First-principles data

Crystal & Case & Method & Remark & Result \\
\hline
elementary step Ru(OH)* + * → Ru* + OH* on Ru(10$\bar{1}$1) & - & harmonic transition-state theory on optB88-vdW//rev-vdW-DF2 & the same calculation in rev-vdW-DF2 missed its lab check on barriers & log10 of the forward rate constant in s⁻¹ at 200 °C 3.4; log10 of the forward rate constant in s⁻¹ at 300 °C 4.8; log10 of the forward rate constant in s⁻¹ at 400 °C 5.8; common logarithm of the rate constant of the back reaction in s⁻¹ per site, at 300 °C and unit coverages 7.7 \\
the reaction MoCp2Cl2* + Al(CH3)3* → MoCp2Cl* + Al(CH3)3Cl* on Mo(110) & - & harmonic transition-state theory on rev-vdW-DF2 & this method missed its lab check on barriers; the barrier may be far too high, as the path may not begin at the reactant's lowest pose; DFT didn't follow the whole path & log10 k$_{fwd}$ (s⁻¹ per site, unit coverages) at 200 °C 0.9; log10 k$_{fwd}$ (s⁻¹ per site, unit coverages) at 300 °C 2.9; log10 k$_{fwd}$ (s⁻¹ per site, unit coverages) at 400 °C 4.3 \\
Rh(211)-mediated conversion of Rh(cyclo[C(CH$_2$)CHCHCHCH])(1,3-CHD)* to Rh(1,3-CHD)* and cyclo[C(CH$_2$)CHCHCHCH]* & chd: 1,3-cyclohexadiene & harmonic transition-state theory on rev-vdW-DF2 & this method missed its lab check on barriers; a bond is so stretched that an adsorbate may be little more than its pieces; no saddle, as the path falls straight to the products & log10 of the forward rate constant in s⁻¹ at 200 °C 11.4; log10 of the forward rate constant in s⁻¹ at 300 °C 11.6; log10 of the forward rate constant in s⁻¹ at 400 °C 11.8 \\